DFT results

Formula & Space group & Theory & Remark & B/G & Longitudinal sound velocity v$_{L}$ [km s⁻¹] & Transverse acoustic velocity [km s⁻¹] & Debye sound velocity v$_{D}$ [km s⁻¹] & Debye temperature T$_{D}$ [K] & Minimum phonon thermal conductivity [W/mK] \\
\hline
Ru$_{3}$Co$_{3}$MgP$_{4}$ & P-6m2, no. 187 & r²SCAN & metallic, and in good metals electrons carry most of the heat & 2.34 & 6.54 & 3.42 & 3.82 & 491 & 1.4 \\
NiGe & P63/mmc & r²SCAN & metallic, and in good metals electrons carry most of the heat & 2.73 & 5.39 & 2.68 & 3.00 & 373 & 1.0 \\
C9H12Cu2N8O3 & P-1 & r²SCAN+rVV10 & - & 2.35 & 3.51 & 1.83 & 2.05 & 285 & 0.87 \\
MnFeB2 & Pmc21 & r²SCAN & metallic, and in good metals electrons carry most of the heat & 1.09 & 8.03 & 5.16 & 5.66 & 832 & 2.5 \\
Sn$_{6}$Fe$_{6}$Y & Immm, no. 71 & r²SCAN & metallic, and in good metals electrons carry most of the heat & 1.59 & 4.79 & 2.80 & 3.11 & 356 & 0.86 \\
AgCu$_{4}$Pd$_{3}$ & I4/mmm, no. 139 & r²SCAN & metallic, and in good metals electrons carry most of the heat & 3.24 & 4.65 & 2.18 & 2.45 & 307 & 0.89 \\
Sc5InGa4 & P4/mmm & r²SCAN & metallic, and in good metals electrons carry most of the heat & 2.30 & 4.88 & 2.56 & 2.86 & 317 & 0.77 \\
hafnium ditelluride & P6$_{3}$mc, no. 186 & r²SCAN+rVV10 & - & 1.59 & 2.56 & 1.50 & 1.66 & 157 & 0.31 \\
AgNi2CoF8 & Cmmm & r²SCAN+U & - & 4.01 & 5.47 & 2.37 & 2.68 & 347 & 1.1 \\
ScLa$_{4}$Te$_{5}$ & R-3m, no. 166 & r²SCAN+rVV10 & metallic, and in good metals electrons carry most of the heat & 2.45 & 3.85 & 1.98 & 2.22 & 208 & 0.43 \\
In$_{2}$Ti$_{4}$ON & P-3m1, no. 164 & r²SCAN & metallic, and in good metals electrons carry most of the heat & 1.88 & 6.30 & 3.51 & 3.91 & 480 & 1.3 \\
Sn$_{2}$Ag$_{2}$HfSc & P3m1, no. 156 & r²SCAN & metallic, and in good metals electrons carry most of the heat & 2.12 & 4.10 & 2.21 & 2.47 & 267 & 0.63 \\
Au4Ga & Cmmm & r²SCAN & metallic, and in good metals electrons carry most of the heat & 7.87 & 3.03 & 1.00 & 1.14 & 128 & 0.40 \\
ordered Cd$_{0.5}$Zn$_{0.5}$Se$_{0.5}$S$_{0.5}$ & P3m1, no. 156 & r²SCAN & - & 2.79 & 4.20 & 2.07 & 2.33 & 240 & 0.56 \\
Zn$_{5}$Ag$_{5}$Ba$_{2}$ & Amm2, no. 38 & r²SCAN & metallic, and in good metals electrons carry most of the heat & 2.80 & 3.35 & 1.65 & 1.85 & 198 & 0.48 \\
GaPt$_{2}$Sc$_{4}$ & R-3m, no. 166 & r²SCAN & metallic, and in good metals electrons carry most of the heat & 2.72 & 4.57 & 2.27 & 2.55 & 281 & 0.69 \\
Ni$_{2}$Sr$_{2}$Ge$_{2}$N & C2/m, no. 12 & r²SCAN & metallic, and in good metals electrons carry most of the heat & 2.29 & 4.20 & 2.21 & 2.47 & 274 & 0.67 \\
CrNiB3 & Cmcm & r²SCAN & metallic, and in good metals electrons carry most of the heat & 1.54 & 8.87 & 5.23 & 5.80 & 870 & 2.7 \\
Al$_{8}$Cr$_{4}$Tm & I4/mmm, no. 139 & r²SCAN & metallic, and in good metals electrons carry most of the heat & 1.14 & 6.73 & 4.28 & 4.71 & 556 & 1.3 \\
Co2IrSb6 & P-31m & r²SCAN & metallic, and in good metals electrons carry most of the heat & 1.81 & 4.52 & 2.55 & 2.84 & 304 & 0.69 \\
W$_{2}$VYO$_{8}$ & P2/c, no. 13 & r²SCAN+U & - & 2.70 & 5.98 & 2.98 & 3.34 & 436 & 1.3 \\
Sr4MgZn3 & P4/mmm & r²SCAN & metallic, and in good metals electrons carry most of the heat & 1.52 & 3.51 & 2.08 & 2.30 & 218 & 0.43 \\
YCsTe$_{4}$ & P4/nbm, no. 125 & r²SCAN+rVV10 & - & 1.69 & 3.17 & 1.82 & 2.02 & 181 & 0.34 \\
cesium silver indium chloride double perovskite & - & r²SCAN+rVV10 & - & 2.41 & 3.60 & 1.86 & 2.08 & 203 & 0.44 \\